Computed values

r²SCAN+rVV10 gives an O atom (bonded to 2 O) of intact adsorbed O3 on Ru(0001)-(2×2) with 0.25 ML of O in hcp sites (θ = 0.99 nm⁻²) (remark: at best metastable, as a reacted form is lower) a smallest bonded O–O distance of 1.38 Å, a longest O–O bond length of 1.47 Å and a height h above the top non-H atom of the adsorbate-free slab of 1.5 Å. transition-state theory on rev-vdW-DF2//r²SCAN+rVV10 predicts that the etch step (*O)3SiF + HF(g) + HF(g) → (*O)2SiF2 + *OH + HF(g) (HF breaking the Si-O back bond, with a second HF as the proton's relay) on amorphous SiO2 with 1.4 free OH per nm² (at the Si that starts bonded to F at 1.58, O at 1.62, O at 1.64 and O at 1.66 Å, whose 1.66 Å bond breaks, 1.45 nm² cell) (remark: r2SCAN+rVV10 missed its lab check on barriers; a lower adsorbed state, with the proton already passed, may exist; one patch of a glass that a learned potential made; one site of one small amorphous model; the surface is metastable, as it has a lower form) has a common logarithm of the rate coefficient in s⁻¹ for crossing the barrier from the adsorbed state at 25 °C of -1.9, a common logarithm of the rate coefficient in s⁻¹ for crossing the barrier from the adsorbed state at 250 °C of 4.4 and a common logarithm of the rate coefficient in s⁻¹ for crossing the barrier from the adsorbed state at 600 °C of 7.7. LAK on r²SCAN geometries gives a Ga atom (bonded to 4 O at 1.80 to 1.88 Å) in amorphous In-Ga-Zn-O (In:Ga:Zn = 1:1:2) (defect-free, melt-quenched sample 1) (remark: such values missed their lab check; a learned potential made the glass) a ⁷¹Ga quadrupolar coupling constant C_Q of 19.7 MHz. HSE06 predicts that the B_Si–Cr_i pair in silicon-I (charge 0, spin 5/2, about C3v symmetry, nucleus: Si with 1 B at 2.16 Å, 3 Si at 2.37 to 2.46 Å and 1 Cr at 2.59 Å, 2.59 Å from the atom with the most spin, mean of 3 alike) (remark: the isotropic part lacks core polarization) has a ²⁹Si Fermi contact term of 4.65 MHz and a b(²⁹Si) (A∥ = a + 2b) of -1.54 MHz. HSE06 predicts that Au on Y's site in cubic Y2O3 (space group Ia-3) (on the 24d site with 6 O neighbours at a mean 2.28 Å) (remark: the carriers may be the host's own; a charge may not be stable; a further charge may be stable) has a highest stable charge state of 2 e. harmonic transition-state theory on rev-vdW-DF2 predicts that the dissociation of adsorbed Ru(C2H5)Cl(CO)3 into adsorbed RuCl(CO)3 and C2H5 on the Al-terminated RuAl(100) surface (remark: this method missed its lab check on barriers) has a lg(k_fwd/s⁻¹) at 200 °C of 7.4, a lg(k_fwd/s⁻¹) at 300 °C of 8.6, a lg(k_fwd/s⁻¹) at 400 °C of 9.4 and a log10(k_rev/s⁻¹) at 300 °C, per site at unit coverages of 0.9. r2SCAN predicts that O impurity at the coincidence interface of (111)-oriented Cu and (0001)-oriented Ti (0.66 nm² of interface per solute atom, supercell with 4:3 surface cells, rotation angle 30°, in-plane strains in Ti of -0.6% and -0.6%) (remark: this method missed its lab check; an idealized interface, with no sites tried inside the Ti; the conductor would break within itself first) has a Rice-Wang change in work of separation per solute atom, solute on the Cu fracture surface (negative if embrittling) of 2.76 eV and a change in the Griffith work of interfacial separation due to the solute (solute on the Cu fracture surface) of 0.67 J m-2. r2SCAN gives Mg on Zr's site next to a vacancy of O in monoclinic ZrO2 (space group P21/c) (in its lowest form at each charge) (remark: not checked against measurements) a relaxation volume ΔV_rel of the 0 charge state of -1.0 Å³, a dE_f/dε for biaxial strain in the (001) plane, tension positive, q = 0 of 56 meV/% and a ∂E_form/∂ε for [100] uniaxial loading with free lateral relaxation, tensile strain positive, charge 0 of -22 meV/%. PW6B95-D3(BJ)//ωB97X-D3(BJ) predicts that the reactant complex of the gas-phase reaction HN(CH3)2 + Si(OH)(OSiH3)3 → H2O + Si(OSiH3)3(N(CH3)2) (singlet; second reactant: a molecular model of a lone silanol; surface modeled: silica) (remark: not checked against measurements) has an enthalpy relative to the separated reactants at 298 K of -29.8 kJ/mol. HSE06 predicts that B on Si's site next to interstitial O in 4H-SiC (space group P63mc) (in its lowest form at each charge) (remark: not checked against measurements) has a P_min (q = 0), lowest principal value of the elastic dipole tensor Pij (P > 0 for expansion) of -3.3 eV, a P2 (q = 0), elastic dipole tensor eigenvalue with P1 ≤ P2 ≤ P3 (positive for expansion) of 8.0 eV and a largest principal value of the elastic dipole tensor in charge state 0 (positive for lattice expansion) of 19.4 eV. r²SCAN+rVV10//rev-vdW-DF2 gives atomic bromine adsorbed as a layer on Al-terminated Al3Ti(110) (1.4 nm² surface supercell) (remark: not checked against measurements; the surface itself rearranges) a mean energy of formation per adsorbate from Br2(g) at 7.1 per nm² of -2.02 eV. CCSD(T)//ωB97X-D3(BJ) gives the gas-phase dissociative ionization e⁻ + GaOF → GaO⁺ + F + 2 e⁻ (remark: not checked against measurements) a thermochemical threshold at 0 K of 14.79 eV. r²SCAN+rVV10 predicts that the reaction Si-C + CH3OH → Si-OCH3 + H-C of one molecule with one Si-C bond in amorphous hydrogenated silicon carbonitride (a-SiCN:H) containing 39 at.% hydrogen (Si36N22C28H54 model) (after reaction at one Si–C bond (1.92 Å) chosen for its low-lying transition state, where the attacked Si had 2 N and 2 C neighbors and the leaving C had 1 H and 3 Si, at 93°, 102° and 146° to the bond) (remark: the glass is a bond-switching model) has an interatomic distance from the attacked Si center to the leaving-group C of 3.05 Å, a Si(attacked)–O(molecule) distance of 1.67 Å, a distance of the transferred hydrogen atom from the molecule's oxygen atom of 1.78 Å and a r(leaving C···transferred H) of 1.09 Å. r²SCAN+rVV10 predicts that MoO2Cl2 adsorbed on a full inhibitor layer of trimethoxy(phenyl)silane (bound by SiPh(OMe)3 → SiC9H13O3* + ½ H2; 1.3 per nm²) on bare Mo(110) (1.54 nm² cell) has a shortest O–Mo distance between the molecule and the surface (O in the molecule, Mo in the surface) of 2.08 Å, a shortest Mo(molecule)–Mo(surface) distance of 2.63 Å, a z-position of the precursor Mo relative to the top heavy atom of the undisturbed layer of -3.3 Å and a net Bader charge of the adsorbed molecule of -2.43 e. ωB97X-D3(BJ) predicts that the gas-phase oxidative addition Ru(C2H5)Cp(CO) + HI → RuH(C2H5)CpI(CO) (remark: a species has a lower, rearranged form) has a partial charge on the product's ruthenium atom (Hirshfeld scheme) of 0.34 e. ωB97M-V//ωB97X-D3(BJ) predicts that electron-impact ion-pair formation from gas-phase La(OH)2 yielding La(OH)⁺ and OH⁻ (remark: not checked against measurements) has a thermochemical threshold at 0 K of 8.76 eV. r²SCAN-D4/SMD//B3LYP-D4 predicts that In–Sb bond cleavage in In(OH)2(H2O)-SbH2 (a cluster model of InSb) by H3PO4 in aqueous solution (3 additional explicit H₂O, etchant at 1 mol L⁻¹, path starting with binding of the new group at the metal center) (remark: this method missed its lab check; the metal has fewer neighbors than in many solids, so may react far more easily than its film; the metal may hold too few waters; ωB97M-V's barriers on metals are below measured ones) has a maximum Gibbs energy rise from the reactants or any minimum to a later transition state at 25 °C of 114.0 kJ/mol and a lg(k/s⁻¹) per bond from Eyring theory at 25 °C and c(etchant) = 1 mol/L of -7.2. HSE06 on r²SCAN geometries gives an In atom (with a share of the trapped electrons; neighbours O at 2.11, 2.16 and 2.34 Å; nearest metal Ga at 2.65 Å; 2.75 Å from the defect) at interstitial H (charge -1; as a hydroxyl; nearest metals Ga at 2.3 Å, In at 2.5 Å, In at 2.7 Å, In at 2.9 Å and Zn at 3.2 Å) in amorphous In-Ga-Zn-O (In:Ga:Zn = 2:2:1) (remark: such values missed their lab check, which had only other elements; a learned potential made the glass; metals trap two of the electrons, and in HSE06 such forms are almost never as stable as charge +1; the sign means little, as η is near 1) a ¹¹⁵In NQCC (C_Q) of 352 MHz and an electric field gradient asymmetry parameter of 0.95. HSE06 predicts that an O vacancy near the interface of amorphous Al2O3 on amorphous In3GaZn2O8 (4.2 Å into the amorphous Al2O3 from interface 2, at a site bonded to 3 Al) (remark: one site in one model; one charge is only metastable; not converged with the cell's size; an unsure charge correction; a lower structure may be missing; this method missed its lab check) has a defect level (+2/0) above EV of a-Al2O3 of 4.13 eV and a (+2/0) charge transition level below the CBM of amorphous Al2O3 of 1.31 eV. rev-vdW-DF2 gives Ti(0001) with one Ti atom 2.2 Å below the surface replaced by W (remark: this method missed its lab check on pure metals; magnetic, but relaxed without spin) a substitution energy E_sub (W on the Ti site, elemental solid reference states) of 0.57 eV. CCSD(T)//PBE0-D3(BJ) gives the gas-phase reaction ZnBr2 + H2O → ZnBr(OH) + HBr (remark: not checked against measurements) a ΔH_rxn at 298 K of 99.8 kJ/mol. ωB97M-V//PBE0-D3(BJ) predicts that the gas-phase reaction MgCl(OiPr) → MgCl + OiPr (remark: not checked against measurements) has a bond dissociation enthalpy, ΔH_298 of 399.5 kJ/mol, a reaction free energy at 298 K and 1 bar of 354 kJ/mol, a reaction free energy at 500 K and 1 bar of 321 kJ/mol and a reaction free energy at 700 K and 1 bar of 288 kJ/mol. r²SCAN+rVV10 predicts that Ce-substituted Pca2₁ Hf0.5Zr0.5O2, 12.5% of cation sites (no applied stress, one quasirandom Hf14Zr14Ce4O64 supercell, single-domain homogeneous reversal by way of the T phase (P4_2/nmc)) (remark: this method missed its lab check; real films switch at far lower fields) has an Ec,int from the path's maximum slope, forward direction of 10.6 MV/cm and an intrinsic coercive field from the maximum slope of the switching path, backward of 10.0 MV/cm. r2SCAN predicts that an In atom (bonded to 5 O; 3.31 Å from the defect) at an O vacancy holding one H (charge +1; as H on metal; the missing O was bonded to 2 In and 2 Zn; nearest metals In at 2.2 Å, Zn at 2.3 Å, Zn at 3.2 Å, In at 3.3 Å and Ga at 3.5 Å) in low-density amorphous InGaZnO4 (5.24 g/cm³) (remark: such values missed their lab check, which had only other elements; a learned potential made the glass; includes a lasting rearrangement of the glass) has a ¹¹⁵In NQCC (C_Q) of -314 MHz and an electric field gradient asymmetry parameter of 0.55. r²SCAN-D4//ωB97X-D3(BJ) predicts that the gas-phase reaction e + SiH3Br → SiH3 + Br⁺ + 2e (remark: not checked against measurements) has a thermochemical threshold at 0 K of 15.65 eV. ωB97M-V//ωB97X-D3(BJ) predicts that the dissociation of PbOCl into PbO and Cl in the gas phase (remark: not checked against measurements; unsure, as CCSD(T) disagrees) has a BDE(0 K) of 2.06 eV. PBEsol predicts that erbium-doped HfO2, antipolar orthorhombic phase (Pbca), 12.5% of cation sites doped, 3.12% of oxygen sites vacant as compensation (zero stress, one Hf28Er4O62 special quasirandom structure (SQS)) (remark: not checked against measurements; 4f levels left out) has a calculated band-gap energy (counting any defect levels) of 3.86 eV. r²SCAN+rVV10 predicts that wurtzite Al0.83Sc0.17N with In on 12.5% of the cation sites (stress-free, one quasi-random Al34Sc8In6N48 cell, lowest unconstrained path found for polarization reversal in 48 formula units) (remark: not checked against measurements) has a ferroelectric switching barrier of 76.0 meV per formula unit. HSE06 on r²SCAN geometries predicts that an O atom (bonded to 2 In and 1 Ga; 2.83 Å from the defect) at an O vacancy holding two H (charge +2; as one H on metal and a hydroxyl; the missing O was bonded to 1 In and 2 Ga; nearest metals In at 1.8 Å, Ga at 1.8 Å, Ga at 2.7 Å, Ga at 2.9 Å and Ga at 3.5 Å) in amorphous In-Ga oxide (In:Ga = 3:1) (remark: such values missed their lab check; a learned potential made the glass) has a C_Q(¹⁷O) of 5.64 MHz. PBE0-D3(BJ) predicts that the gas-phase reaction AsH2(iPr) → AsH2 + iPr has a bond dissociation enthalpy, ΔH_298 of 235.0 kJ/mol and an entropy of reaction, ΔS_rxn (T = 298 K, P = 1 bar) of 175 J/(mol K). r2SCAN gives tetragonal (P42/nmc) ZrO2 doped with Mo on 6.25% of the cation sites and charge-compensating vacancies on 3.12% of the cation sites (zero stress, one Zr29Mo2O64 special quasirandom structure (SQS)) (remark: the same calculation in r2SCAN+rVV10 missed its lab check; the tetragonal cell is distorted, and is tetragonal only on average) a mean static dielectric constant at fixed strain of 41.8, a lowest eigenvalue of the clamped static dielectric tensor of 22.4, an intermediate principal component of the static permittivity tensor (clamped) of 48.4 and a maximum principal static dielectric constant, strain-clamped of 54.5. HISS gives a Si dangling bond with three O back bonds near the interface of SiO2 on 4H-SiC{0001} polar faces (4.6 Å into the amorphous SiO2 from interface 1, the Si face, (0001), of 4H-SiC against SiO2, total charge 0, reaction: Si-H + H′2 → Si-H′ + HH′) (remark: one path at one site in one model; the same calculation in HSE06 missed its lab check) an Ea,fwd of 3.00 eV, a reverse barrier of 2.98 eV and a total-energy change from initial to final state of 0.02 eV.